Simulation summary

[r2SCAN on r2SCAN+rVV10 geometries] T-phase (P42/nmc) ZrO2 (001) film with 6 layers of metal ions and vacuum on both sides, indexed in a 3.6 × 3.6 × 5.2 Å basis, double-sided H2O adsorption, 2 per side per 26 Å² cell (remark: not checked against measurements; the film left that phase as it relaxed, and what it became depends on the search): surface excess energy per unit area relative to the parent crystal and gaseous H2O at 0 K, averaged over both sides = -0.287 J/m^2, relative energy ΔE taking the bulk m-phase (P21/c) and isolated H2O at 0 K as zero = 2.6 meV per cation
[transition-state theory on r2SCAN-D4//PBE0-D3(BJ) with Lindemann falloff] gas-phase reaction SiHBr3 → SiBr2 + HBr (remark: the same calculation in ωB97M-V missed its lab check on main-group rates): common logarithm of the gas-phase rate coefficient in s⁻¹ at 300 °C, N2 pressure 100 Pa = -7.5
[DD-PBE0 on HSE06 geometries] wurtzite aluminum nitride, B_Al, charge +1, spin 1/2, about Cs symmetry, nucleus: Al with 4 N at 1.88 to 1.90 Å, 4.62 Å from the atom with the most spin, mean of 2 alike (remark: the isotropic part lacks core polarization): isotropic ²⁷Al HFCC = 3.63 MHz, ²⁷Al anisotropic hyperfine constant b (A∥ = a + 2b) = 1.12 MHz
[rev-vdW-DF2] β-Si3N4(0001) (NH2: 6.0 nm⁻², NH: 6.0 nm⁻²), band of the Si-C stretch of CH3 bonded to Si (mixed with the skeletal bend at Si bonded to C and three N; the higher in wavenumber of 2 such; one mode per cell) at the reacting site after the step N-H* + SiMe2(NMe2)2 → N-SiMe(NMe2)2* + CH4, 1.5 nm² surface cell (remark: not checked against measurements; the product may have lower forms): I_IR per cell (E ⊥ surface) = 1.1 km/mol
[r2SCAN+rVV10] one Ir atom adsorbed on a freestanding 1H-MoS2 monolayer bearing one upper-surface V_S, at 2% biaxial tension, at the top of the penetration barrier: signed height from the midplane of the layer, positive above = -0.66 Å, Bader partial charge of iridium = -0.16 e, μ_Ir (Hirshfeld) = 0.11 μB, total magnetisation = 1 μB, nearest-neighbour Ir–S distance = 2.21 Å, nearest-neighbour Ir–Mo distance = 2.39 Å
[r2SCAN+rVV10] a free-standing (001) film of 6 cation layers cut from β (C2/m) Ga2O3, indexed on a 12.2 × 3.0 × 5.8 Å cell, 2×1 cell, with 2 HCl taken up on each face per 37 Å² cell (remark: not checked against measurements; sensitive to the arrangement of H; the k-mesh can miss a band edge): bulk-referenced electron affinity (average of the two surfaces) = 5.17 eV
[PBE0-D3(BJ)//ωB97X-D3(BJ)] the gas-phase dissociative ionization e⁻ + GaMe(OtBu) → Ga(OtBu)⁺ + CH3 + 2 e⁻ (remark: not checked against measurements): thermodynamic threshold energy at 0 K = 9.51 eV
[rev-vdW-DF2] H2O on the (10-11) surface of ruthenium: zero-point energy change on adsorption (ΔZPE) = 0.07 eV, net adsorbate charge (Bader partitioning of the electron density) = 0.04 e, work-function difference between the surface with and without the adsorbate, one adsorbate per 0.93 nm² = -0.58 eV, harmonic ν_max of the adsorbate = 3639 1/cm
[transition-state theory on r2SCAN+rVV10] amorphous Si44O66 cell representing SiOₓ at x = 1.5, reaction Si-O + H2O → Si-OH + H-O of one molecule with one Si-O bond, single bond of length 1.64 Å chosen for a low saddle-point energy, nearest neighbours 3 O and 1 Si for the attacked Si and 2 Si for the leaving O, angle at the latter 141° (remark: not checked against measurements; the glass is a bond-switching model; no tunnelling or back reaction): log₁₀ A (pre-exponential factor A in s⁻¹, with zero-point correction, 25 °C) = 13.3, lg k at 400 °C (rate constant k in s⁻¹, reactant molecule already beside the bond) = 5.7, log10 per-bond rate (s⁻¹, equilibrated with 1 bar of gas, 400 °C) = 1.8, log₁₀ A (pre-exponential factor A in s⁻¹, with zero-point correction, 400 °C) = 12.3, lg k at 900 °C (rate constant k in s⁻¹, reactant molecule already beside the bond) = 8.2, log10 per-bond rate (s⁻¹, equilibrated with 1 bar of gas, 900 °C) = 3.3
[transition-state theory on rev-vdW-DF2//r2SCAN+rVV10] amorphous HfO2 with 6.7 OH per nm², reaction O-H* + HfCp2Me2 → O-Hf(C5H5)Me2* + CpH (HfCp2Me2 = bis(cyclopentadienyl)dimethylhafnium) at a full inhibitor layer of (dimethylamino)trimethylsilane (bound by SiMe3(NMe2) + H* → SiC3H9* + C2H7N; 2.5 per nm²), 1.19 nm² cell, gas at 10 Pa (remark: not checked against measurements; from a constrained structure, not a true saddle; one patch of a glass that a learned potential made; with estimated vibrations): log10(k/s⁻¹) from the adsorbed state at 250 °C = -11.9
[LAK on r2SCAN geometries] GaN (P63mc) with Ge on 2.78% of the N sites (1.2×10²¹ cm⁻³), periodic array of neutral dopants, at the undoped r2SCAN lattice, no spin-orbit coupling (remark: not checked against measurements; the valence band edge is ill-defined): theoretical mean energy of the lowest minority-spin impurity band in the gap (above the valence band edge) = 0.80 eV, theoretical bottom of the lowest minority-spin impurity band in the gap (above the valence band edge) = 0.72 eV, theoretical top of the lowest minority-spin impurity band in the gap (above the valence band edge) = 0.82 eV, occupancy of the lowest minority-spin impurity band in the band gap = 100 %, share on Ge of the lowest minority-spin impurity band in the gap = 30 %, contribution from atoms neighbouring the Ge impurity to the lowest-lying minority-spin defect band in the gap = 25 %
[HSE06 at r2SCAN's lattice] 4H-silicon carbide, F_C-Si_C pair, 4H polytype, +3 charge state, C1 symmetry (remark: the structure may be metastable in r2SCAN): length of the shortest F–Si bond at the defect center = 1.807 Å
[DFT-r2SCAN] non-crystalline InGaZnO4, O atom (bonded to 2 In and 2 Ga; 3.43 Å from the defect) at interstitial H (charge -1; as a hydroxyl; nearest metals Ga at 2.2 Å, Zn at 2.3 Å, Ga at 2.7 Å, Ga at 2.7 Å and In at 3.0 Å) (remark: not checked against measurements; a learned potential made the glass; metals trap two of the electrons, and in HSE06 such forms are almost never as stable as charge +1; without the cell's charged background, about 0.2 eV higher per unit of positive charge; with the core hole its sign may differ): O 1s XPS binding energy shift (initial-state approximation) referenced to the mean of all O sites in the defect-free film = 0.36 eV, initial-state O 1s core-level binding energy shift relative to the same atom in the defect-free structure = 0.35 eV
[LDA on r2SCAN geometries] cubic gallium(III) phosphide (F-43m), (111) ESF (remark: not checked against measurements): fault energy per unit area = 35.7 mJ/m²
[transition-state theory on rev-vdW-DF2//r2SCAN+rVV10] bare Cu(111) surface, reaction RuO4 → RuO3* + O* at a full inhibitor layer of butylphosphonic acid (bound by BuPO3H2 → PC4H10O3* + ½ H2; 5.4 per nm²), less one molecule per cell,, lateral cell area 1.48 nm², under 10 Pa of gas (remark: not checked against measurements; from a constrained structure, not a true saddle; the adsorbed precursor is ionized, so this holds only at about one per cell; the inhibitors move aside, over an unknown barrier; the reference layer relaxed to a lower form; the top may be a constrained point on the way into the layer; with estimated vibrations): Arrhenius activation energy at 250 °C, relative to the adsorbed state = 0.85 eV, log10(k/s⁻¹) from the adsorbed state at 250 °C = 3.9, base-10 logarithm of the per-site forward rate in s⁻¹ at 250 °C, assuming no reverse reaction = -2.3
[DFT (LDA)] ZrO2:Ce (6.25 cat%) in the monoclinic P21/c phase, epitaxially strained to the (111) plane of the polar phase at +1% biaxial strain, in its own lowest-energy orientation, single Zr30Ce2O64 SQS (remark: not checked against measurements): minimum pseudocubic lattice parameter = 4.935 Å, intermediate-length cell edge in the pseudocubic setting = 5.060 Å, longest edge of the pseudocubic cell = 5.296 Å
[HSE06 on r2SCAN+rVV10 geometries] wurtzite GaN with compensating vacancies on 4.17% of the cation sites and compensating vacancies on 4.17% of the N sites, stress-free, Ga46N46 cell, uniform polarization reversal through the layered hexagonal structure: theoretical bandgap energy (at the transition state) = 1.55 eV
[r2SCAN ΔSCF on r2SCAN+rVV10 geometries] bare Ge(100), with buckled dimers (p(2×2)), F atom (bonded to Ge of the surface) of reacted NF3 (split into F2N (on Ge) and F (on Ge)), coverage 0.78 per nm² (remark: not checked against measurements; other products may be lower): ΔE_B(F 1s) relative to N-bonded F in NF3 gas = -5.90 eV, initial-state part of BE(F 1s) − BE(1s of N-bonded F in NF3 gas) = -3.18 eV, final-state effect on the F 1s core-electron binding energy shift from F bonded to N in gaseous NF3 = -2.72 eV
[rev-vdW-DF2] H-adatom-decorated Ta_Mo in isolated 1L 2H-MoTe2 (remark: the same atoms are lower as another defect; a lower bound, as the guest's own compounds aren't counted; not checked against measurements): defect formation energy (DFE) for charge state 0 (Mo-rich, Ta source: bcc Ta, H source: H2 gas) = 0.41 eV, defect formation energy (DFE) for charge state 0 (Te-rich, Ta source: bcc Ta, H source: H2 gas) = -0.12 eV
[RPBE on r2SCAN+rVV10 geometries] single Al atom on free-standing ML 1T-SnS2 with a top-bottom S vacancy pair at the shortest possible separation (remark: not checked against measurements; a trap on the path costs more to leave): out-of-plane migration barrier through the layer from the landing site = 1.48 eV
[r2SCAN+rVV10] clean NiSi(010) slab (Miller indices referred to the Pnma cell with b shortest), surface Si atom (bonded to 4 Ni and Si, and to B of the adsorbate; 0.2 Å above the adsorbate-free surface's top heavy atom) beside intact adsorbed BCl3, 0.89 nm⁻² coverage (remark: the thin slab distorts; the surface is metastable, as it has a lower form; at best metastable, as a reacted form is lower): shortest Si-Ni bond distance = 2.31 Å, longest Si–Ni bond length = 2.47 Å, d_Si-Si = 2.51 Å, distance from surface Si to the bonded B atom of the adsorbate = 2.08 Å
[scalar-relativistic ωB97M-V] isolated Ar⁰–Br⁰ atom pair, most stable electronic state found, E = 0 for the dissociated atoms (remark: not checked against measurements): pair interaction energy at an interatomic distance of 0.5 Å = 1215.7 eV, pair interaction energy at an interatomic distance of 0.6 Å = 683.0 eV, pair interaction energy at an interatomic distance of 0.7 Å = 421.6 eV, pair interaction energy at an interatomic distance of 0.8 Å = 276.7 eV, pair interaction energy at an interatomic distance of 0.9 Å = 186.1 eV, pair interaction energy at an interatomic distance of 1 Å = 125.3 eV
[RPBE + defect scattering theory] hexagonal Al5W (P6322), V_Al, Al 2b site (remark: not checked against measurements; only the initial slope, as a whole at.% may add far less; may not be converged with the cell's size): Tr(Δρ_0)/(3c) (c → 0) = 11.0 μΩ cm per at.%
[HISS] V_O with added S near the a-HfO2/a-InGa3Zn2O8 interface, depth in a-HfO2 = 0.2 Å, relative to interface 1 (remark: one site in one model; one charge is only metastable; the glass itself may hold the carrier; includes a wider rearrangement of the stack; its depth differs with its charge; the same calculation in HSE06 missed its lab check): +4/+3 CTL referenced to the VBM of amorphous InGa3Zn2O8 = 4.18 eV
[r2SCAN with HSE06 band edges] c-boron phosphide, Co_B (remark: less sure for a partly filled d or f shell; this method missed its lab check): E(+/0) - E_VBM = 0.75 eV, donor ionization energy (+/0) = 1.22 eV, acceptor ionization energy (0/-) = 1.38 eV, E_CBM - E(0/-) = 0.58 eV
[RPBE//rev-vdW-DF2] surface dissociation step SiH3F* + * → SiH2F* + H* on Co/Si-terminated CoSi(100) (remark: it probably has a faster way to split): activation energy (E_a) relative to the adsorbed reactant state = 0.21 eV, energy of the activated complex relative to the reactant in the gas phase = -0.42 eV
[r2SCAN+rVV10 with HSE06 band edges] monoclinic As2Se3 (P21/c), B on As's site, on the 4e site with 3 Se neighbours at a mean 2.42 Å, with the pure elements as reservoirs (remark: not checked against measurements): formation energy for E_F in the middle of the band gap = 0.65 eV, most stable charge state with the Fermi level at midgap = 0.00 e
[RPBE//rev-vdW-DF2] formation of cyclo[CCHCHCHCHCH]* and OH* from C6H6* and O* on the (111) surface of molybdenum (remark: not checked against measurements): reaction energy with each species adsorbed separately = 0.58 eV
[DFT-r2SCAN] Ti at the coincidence interface of Ir(111) with O-terminated α-quartz SiO2(0001), one solute atom per 0.83 nm², matched at 13:4 surface cells, rotated by 13.9°, SiO2 strained by -0.4% and -0.4% (remark: not checked against measurements; an idealized interface, with no sites tried inside the SiO2; the partner has distorted): lowest segregation energy, referenced to a substitutional site in bulk Ir (negative values favour segregation) = -2.92 eV
[DFT-HSE06] zinc-blende AlAs (F-43m), Bi on As's site, with the pure elements as reservoirs (remark: not checked against measurements): formation energy for E_F in the middle of the band gap = 1.70 eV, most stable charge state with the Fermi level at midgap = 0.00 e, energy of formation for net charge 0 with the electron chemical potential at the VBM = 1.70 eV
[LAK + Boltzmann transport with a constant relaxation time] D022 Al3V (I4/mmm), r2SCAN structure (remark: the same calculation in r2SCAN missed its lab check on Hall coefficients for a constant mean free path; the mean Hall coefficient's sign depends on the scattering that is assumed): 295 K ordinary Hall coeff. (low field, B along a, − for electrons, + for holes) = -118 ×10⁻¹⁰ m³/C, ordinary weak-field Hall coefficient at 295 K with the field along the c axis (negative for electron-like carriers) = -64.3 ×10⁻¹⁰ m³/C, 295 K ordinary Hall coeff. (low field, avg. over directions, − for electrons, + for holes) = -99.9 ×10⁻¹⁰ m³/C
[r2SCAN with semicore states] non-crystalline In2O3, In atom (bonded to 6 O at 2.06 to 2.52 Å), no defects, quench #4 (remark: such values missed their lab check, which had only other elements; a learned potential made the glass): ¹¹⁵In quadrupole coupling C_Q (eQV_zz/h) = -201 MHz